First-principles data

1. CdPt5P (space group P4/mmm, no. 123), cell parameters taken from MgPt5P: r2SCAN meta-GGA (remark: without LO-TO splitting) highest Γ-point phonon frequency 347 1/cm
2. γ''-NbNi3 (space group I4/mmm), +1% uniaxial strain along [110], other dimensions held: PET-OMat-S (machine-learned potential) (remark: without LO-TO splitting) highest Γ-point phonon frequency 233 1/cm